Q: What does HSE give for Ga_Hf near the a-HfO2/a-InGaZn4O7 interface (site in the amorphous HfO2 film, 0.4 Å off interface 2, CN = 7 (O)) (remark: one site in one model)?
A: The total spin magnetization in charge state +1 is 0.00 μB, the shortest bond distance from the Ga atom, to a neighbouring O, charge state +1 is 1.866 Å and the intrinsic atomic orbital charge, Ga atom, q = +1 is 1.02 e.

Task: estimate the HSE result for an O vacancy near the interface of SiO2 on Si0.75Ge0.25(001) at the in-plane lattice constant of Si (site in the amorphous SiO2 film, 0.4 Å off interface 1, CN = 2 (Si)) (remark: one site in one model).
Answer: total spin magnetization in charge state 0 0.00 μB and R_min(Si-Si) across the vacancy (charge 0) 4.02 Å

Task: estimate the HSE result for oxygen interstitial near the interface between monoclinic HfO2(001) and amorphous SiO2 (6.3 Å into the monoclinic HfO2 from interface 1, bonded to 3 Hf + 1 O at charge +2, bonded to 3 Hf at charge -2) (remark: one site in one model).
Answer: total spin magnetization in charge state +1 1 μB, nearest-neighbor distance of the O atom, to O, charge state +1 1.452 Å, intrinsic atomic orbital charge, O atom, q = +1 -0.39 e and maximum Hirshfeld spin moment on a single atom (O), charge state +1 0.67 μB

Q: What does HSE give for an N vacancy close to the SiO2/Al0.25Ga0.75N interface for the two polar orientations of Al0.25Ga0.75N (3.9 Å into the Al0.25Ga0.75N from interface 1, the metal face, (0001), of Al0.25Ga0.75N against SiO2, at a site bonded to 2 Al + 2 Ga) (remark: one site in one model)?
A: The total spin magnetization in charge state -1 is 0.00 μB and the minimum Al-Ga distance across the vacancy (q = -1) is 2.80 Å.

Task: estimate the HSE result for a near-interface Si vacancy, SiO2 on the polar faces of 4H SiC, model no. 4 (1.3 Å from the SiO2/4H-SiC(000-1) interface (C face, interface 2), on the SiC side, site bonded to 4 C) (remark: one site in one model; the defect moves or rebonds away from this site; its rebonding leaves an atom further out short of a bond).
Answer: total spin magnetization in charge state 0 0.00 μB and R_min(C-C) across the vacancy (charge 0) 1.59 Å

Q: What does HSE give for O on N's site near the interface of SiO2 on Si3N4 (0.5 Å into the amorphous Si3N4 from interface 2, at a site bonded to 3 Si) (remark: one site in one model)?
A: The total spin magnetization in charge state -1 is 0.00 μB, the shortest bond distance from the O atom, to a neighbouring Si, charge state -1 is 1.619 Å and the intrinsic atomic orbital charge, O atom, q = -1 is -0.90 e.

Q: What does HSE give for a Ga dangling bond with three N back-bonds plus an added Cl atom near the interface between SiO2 and the polar faces of GaN (Ga-face GaN(0001)/SiO2, interface no. 1, 0.6 Å on the GaN side) (remark: one site in one model; the passivant also bonds to other atoms)?
A: The total spin magnetization in charge state +2 is 0.00 μB, the shortest bond distance from the Cl atom, to a neighbouring N, charge state +2 is 1.806 Å and the intrinsic atomic orbital charge, Cl atom, q = +2 is 0.31 e.

Task: estimate the HSE result for In_Hf near the a-HfO2/a-In3GaZn2O8 interface (site in the amorphous HfO2 film, 0.7 Å off interface 2, CN = 8 (O)) (remark: one site in one model).
Answer: total spin magnetization in charge state 0 1 μB, shortest bond distance from the In atom, to a neighbouring O, charge state 0 2.087 Å, intrinsic atomic orbital charge, In atom, q = 0 1.16 e and maximum Hirshfeld spin moment on a single atom (O), charge state 0 0.71 μB

Task: estimate the HSE result for tantalum atom replacing selenium in a free-standing 2H-WSe2 monolayer (remark: such sites, shapes and spins missed their lab check).
Answer: total spin moment, charge state -1 0.0 μB, shortest Ta–W interatomic distance at charge -1 2.50 Å and Ta Bader charge, charge state -1 0.86 e

Q: What does HSE give for Mg on S's site in free-standing monolayer 2H-WS2 (remark: such sites, shapes and spins missed their lab check)?
A: The total spin moment, charge state 0 is 2 μB, the shortest Mg–W interatomic distance at charge 0 is 2.80 Å, the Mg Bader charge, charge state 0 is 1.52 e, the total spin moment, charge state -1 is 1 μB, the shortest Mg–W interatomic distance at charge -1 is 2.71 Å and the Mg Bader charge, charge state -1 is 1.50 e.

Q: What does HSE give for N on O's site near the interface of amorphous Al2O3 on amorphous InGaZnO4 (0.4 Å into the amorphous Al2O3 from interface 2, at a site bonded to 2 Al + 2 In) (remark: one site in one model)?
A: The total spin magnetization in charge state +4 is 1 μB, the shortest bond distance from the N atom, to a neighbouring O, charge state +4 is 1.280 Å, the intrinsic atomic orbital charge, N atom, q = +4 is 0.12 e and the maximum Hirshfeld spin moment on a single atom (N), charge state +4 is 0.51 μB.

Q: What does HSE give for an O vacancy with 2 N in place of 2 O beside it near the interface of Al2O3 on GaN(0001) (interface 1, GaN (0001) (Ga face)/amorphous Al2O3, d = 0.8 Å into the Al2O3) (remark: one site in one model)?
A: The total spin magnetization in charge state +1 is 1 μB and the maximum Hirshfeld spin moment on a single atom (N), charge state +1 is 0.73 μB.

Task: estimate the HSE result for Zn on Al's site near the interface of amorphous Al2O3 on amorphous In3GaZn2O8 (0.3 Å into the amorphous Al2O3 from interface 1, at a site bonded to 4 O) (remark: one site in one model).
Answer: total spin magnetization in charge state -1 0.00 μB, shortest bond distance from the Zn atom, to a neighbouring O, charge state -1 1.932 Å and intrinsic atomic orbital charge, Zn atom, q = -1 1.55 e

Q: What does HSE give for C substituting for O together with added H near the amorphous SiO2/amorphous InGaZnO4 interface (structural model 2) (distance from interface 1 into the amorphous InGaZnO4: 1.9 Å) (remark: one site in one model; the passivant doesn't stay bonded at the defect; its depth differs with its charge)?
A: The total spin magnetization in charge state +5 is 0.00 μB.

Q: What does HSE give for interstitial Ag near the interface of amorphous Al2O3 on amorphous InGa3Zn2O8 (1.5 Å into the amorphous InGa3Zn2O8 from interface 2, bonded to 4 O at charge +3, bonded to 3 O + 1 Zn at charge +1) (remark: one site in one model; the defect moves or rebonds away from this site)?
A: The total spin magnetization in charge state +2 is 1 μB, the shortest bond distance from the Ag atom, to a neighbouring O, charge state +2 is 2.056 Å, the intrinsic atomic orbital charge, Ag atom, q = +2 is 1.12 e and the maximum Hirshfeld spin moment on a single atom (Ag), charge state +2 is 0.45 μB.

Task: estimate the HSE result for Al on Ga's site with added H near the interface of amorphous Al2O3 on β-Ga2O3(-201) (0.5 Å into β-Ga2O3 from interface 1) (remark: one site in one model).
Answer: total spin magnetization in charge state +1 0.00 μB

Task: estimate the HSE06-D3(BJ) on r²SCAN+rVV10 geometries result for one H atom on free-standing graphene with a Stone-Wales defect (where it lands) (remark: the spin state depends on the k-mesh).
Answer: total m_spin 1 μB

Q: What does HSE give for V_Al near the Al0.25Ga0.75N/GaN(0001) interface, with the Al0.25Ga0.75N pseudomorphic (6.1 Å deep in Al0.25Ga0.75N, from interface 2 (N-polar (000-1) GaN against Al0.25Ga0.75N), 4-fold N coordinated) (remark: one site in one model)?
A: The total spin magnetization in charge state -3 is 0.00 μB and the R_min(N-N) across the vacancy (charge -3) is 3.50 Å.

Q: What does HSE give for O interstitial near the amorphous HfO2/amorphous InGaZnO4 interface (6.9 Å into amorphous InGaZnO4 from interface 2, bonded to 1 In + 1 O + 1 Zn at charge 0 and to 1 Ga + 3 Zn at charge -2) (remark: one site in one model)?
A: The total spin magnetization in charge state 0 is 0.00 μB, the nearest-neighbor distance of the O atom, to O, charge state 0 is 1.450 Å and the intrinsic atomic orbital charge, O atom, q = 0 is -0.54 e.

Task: estimate the HSE result for near-interface Hf_Si in the HfO2/Si(001) system (lower Si(001)/HfO2 interface (no. 2), 0.4 Å into the amorphous HfO2, site bonded to 2 O + 2 Si) (remark: one site in one model).
Answer: total spin magnetization in charge state -1 1 μB, shortest bond distance from the Hf atom, to a neighbouring O, charge state -1 1.855 Å, intrinsic atomic orbital charge, Hf atom, q = -1 1.07 e and maximum Hirshfeld spin moment on a single atom (Hf), charge state -1 0.43 μB

Q: What does HSE give for a silicon monovacancy near the interface of Si4O5N2 with the (001) face of silicon (5.1 Å into the Si from interface 1, at a site bonded to 4 Si) (remark: one site in one model)?
A: The total spin magnetization in charge state -2 is 0.00 μB and the R_min(Si-Si) across the vacancy (charge -2) is 2.56 Å.

Task: estimate the HSE result for OH on S's site in free-standing monolayer MoSSe (Janus 2H) (remark: the spin is unsure; such sites, shapes and spins missed their lab check).
Answer: total spin moment, charge state -1 2 μB

Q: What does r²SCAN+rVV10 give for one Cl atom on free-standing graphene with a divacancy whose 4 rim atoms each carry one H (at the saddle point for passage through the sheet)?
A: The total m_spin is 1 μB.

Task: estimate the HSE result for V_O near the amorphous-Al2O3/ZnO(11-20) interface (site in the amorphous Al2O3 film, 5.3 Å off interface 1, CN = 3 (Al)) (remark: one site in one model).
Answer: total spin magnetization in charge state 0 0.00 μB and R_min(Al-Al) across the vacancy (charge 0) 2.80 Å